Computed values

RbMn₂Br₆ in #12 | r2SCAN+U+rVV10 | E_f -1.22 eV per atom
Co2HTeO6 in P1 | r2SCAN+U | average electron effective mass 8.10 m_0
C₁₄H₁₄IN₃ in #2 | r2SCAN+rVV10 | iodine 5p occupation number per atom 5.7 | centroid of the occupied I 5p PDOS (E_VBM = 0) -0.12 eV
Pd₂Pt₄In₂B in #139 | r2SCAN | colour parameter L* 82 | redness (a*) 1 | yellowness (b*) 4 | CIELAB chroma 4
ZnNiFeF₆ in #102 | r2SCAN+U shifted to the HSE06 gap | long-wavelength refractive index 1.55 | ε∞ 2.40 | refractive index at 589 nm 1.56 | double refraction at long wavelengths 0.022 | birefringence at a wavelength of 589 nm 0.022 | V-number 60
CaWO4 in Cmc21 | r2SCAN shifted to the HSE06 gap | optical absorption edge at 1 μm⁻¹ (direct transitions only) 4.08 eV | computed absorption onset relative to the band gap 0.41 eV | optical absorption edge at 10 μm⁻¹ (direct transitions only) 4.53 eV | 589 nm absorption coefficient due to k-conserving transitions 0.00 per μm | ideal solar cell efficiency for a 0.5 μm thick absorber with direct absorption only 0.0 %
monoclinic Na₃YCl₆ | r2SCAN+rVV10 | E_f -2.37 eV per atom
Ac2MgSnS6 in P21/c | r2SCAN | E_f -1.76 eV per atom
CaGa₇ in #12 | r2SCAN | resistivity × MFP, worst axis 18.4 ×10⁻¹⁶ Ω m²
Cs2SnIBr5 in I4mm | r2SCAN+rVV10 | conduction-band density-of-states effective mass 0.34 m_0 | effective density of states in the conduction band at 300 K 5e+18 per cm³ | gap to the next-higher conduction band 3.95 eV | hole effective mass mh* 1.4 m_0 | hole density-of-states effective mass 2.9 m_0 | VB effective density of states at 300 K 1.2e+20 per cm³
K₂Li₂TiS₄ in #132 | r2SCAN | E(VB) − E(VB−1) 0.29 eV
La₂Pd₂GeSb in #187 | r2SCAN | computed Eg 0.00 eV
CsPuHCl6 in P1 | r2SCAN+rVV10 | VB effective density of states at 300 K 4.1e+20 per cm³ | energy separation to the next valence band of the same spin 0.05 eV | depth of the opposite-spin valence-band top below the VBM 0.61 eV
η-carbide-type Zr₄Pt₂O | r2SCAN | E_f -1.54 eV per atom
NaBrO₂ in #14 | r2SCAN + spin-orbit coupling | valence-band spin splitting 0.00 meV | valence-band spin-splitting coefficient α 0.00 eV Å | spin-orbit-induced spin splitting in the conduction band 0.00 meV | coefficient α of the linear-in-k spin splitting in the conduction band 0.00 eV Å
V2Ru3 in I4/mmm | r2SCAN | interband ε2 at 3 eV 33 | interband ε2 at 5 eV 11
Ti₂V₂Mo₃ in #12 | r2SCAN | total magnetic moment per atom 0.00 μ_B/atom
Ba₂Sr₁₃ in #2 | r2SCAN | mean Bader charge on barium atoms 0.31 e | mean Bader charge on strontium atoms -0.05 e
RbLiPaTe₄ in #11 | r2SCAN+rVV10 | rubidium 4p occupation number per atom 6.0 | occupied Rb 4p band center relative to the Fermi level -11.73 eV | protactinium 6d occupation number per atom 2.9 | protactinium 5f occupation number per atom 1.8 | occupied Pa 5f band center relative to the Fermi level -1.57 eV | tellurium 5s occupation number per atom 1.7
LiCaAlSi₂ in #119 | r2SCAN | resistivity × MFP, worst axis 30.9 ×10⁻¹⁶ Ω m²
Rb₃CeSm₃S₈ in #166 | r2SCAN+rVV10 | mean Rb Bader volume 28.3 Å3 | mean Ce Bader volume 18.4 Å3 | mean Sm Bader volume 18.0 Å3 | mean S Bader volume 34.3 Å3
CaBiSc2O6 in R3 | r2SCAN | total magnetic moment per atom 0.00 μ_B/atom
ZrAgZn10 in Pmmm | r2SCAN | electric field gradient (EFG) Vzz at zirconium nuclei -3.35 ×10²¹ V/m² | EFG asymmetry (Zr) 0.80 | absolute value of the nuclear quadrupole coupling constant of zirconium 14.3 MHz | highest nuclear quadrupole resonance frequency of zirconium 3.90 MHz | electric field gradient (EFG) Vzz at silver nuclei 3.44 ×10²¹ V/m² | EFG asymmetry (Ag) 0.05
RhZn₃ in #59 | r2SCAN | rhodium 4d occupation number per atom 8.9 | occupied Rh 4d band center relative to the Fermi level -2.51 eV | zinc 3d occupation number per atom 10 | occupied Zn 3d band center relative to the Fermi level -7.63 eV
Ca2CuO2I2 in I4/mmm | r2SCAN+rVV10 | shortest Cu–O distance 1.95 Å | shortest Ca–O distance 2.48 Å | shortest Cu–I distance 3.21 Å
Ba₃Pd₄Bi₄ in #71 | r2SCAN+rVV10 | average interband contribution to Im(ε) in the 800–2500 nm range 21
Ni₃Pt₂Cu₃ in #47 | r2SCAN | nickel 3d occupation number per atom 8.8 | occupied Ni 3d band center relative to the Fermi level -1.81 eV | platinum 5d occupation number per atom 9.2 | occupied Pt 5d band center relative to the Fermi level -3.56 eV | copper 3d occupation number per atom 9.7 | occupied Cu 3d band center relative to the Fermi level -2.76 eV
RbBe2(BO3)F2 in R32 | r2SCAN | modulus of rigidity 39.5 GPa | elastic modulus (E) 95.8 GPa | Poisson ratio 0.21 | density ρ 2.96 g/cm³ | bulk modulus B 33.9 GPa | universal elastic anisotropy index 5.0
YCu₃(OH)₆Cl₃ in #164 | r2SCAN+U | absolute value of the nuclear quadrupole coupling constant of hydrogen 0.265 MHz | highest nuclear quadrupole resonance frequency of hydrogen 0.202 MHz
SrCu(OH)₄·H₂O in #13 | r2SCAN+U | copper 3d occupation number per atom 9.2 | centroid of the occupied Cu 3d PDOS (E_VBM = 0) -3.44 eV | oxygen 2p occupation number per atom 5.1 | centroid of the occupied O 2p PDOS (E_VBM = 0) -3.38 eV | hydrogen 1s occupation number per atom 0.3 | centroid of the occupied H 1s PDOS (E_VBM = 0) -6.56 eV
MnAlF₅ in #63 | r2SCAN+U | manganese 3d occupation number per atom 5.1 | centroid of the occupied Mn 3d PDOS (E_VBM = 0) -1.64 eV | aluminum 3p occupation number per atom 0.5 | centroid of the occupied Al 3p PDOS (E_VBM = 0) -5.74 eV | fluorine 2p occupation number per atom 5.7 | centroid of the occupied F 2p PDOS (E_VBM = 0) -4.32 eV
Sc₃Zr₂ in #15 | r2SCAN | wavelength of the reflectance dip 720 nm | reflectance R(λ_dip) 53 %